PBE+D3(BJ) predicts that SnGeS4 (space group I41/a) (remark: doubtful) has a mean electronic relative permittivity of 6.598 and a long-wavelength refractive index (mean over directions) of 2.569.

DFT-PBEsol gives HfMoO5 (space group Pmn21) (remark: doubtful) a mean electronic relative permittivity of 5.429.

DFT (r2SCAN) gives NaLi2C3 (space group Imm2) a mean electronic relative permittivity of 2.776 and a long-wavelength refractive index (mean over directions) of 1.666.

DFT (LDA) predicts that vacancy-ordered double perovskite K2HfCl6 has a mean electronic relative permittivity of 2.880, a long-wavelength refractive index (mean over directions) of 1.697 and a birefringence (extraordinary less ordinary index) of 0.000.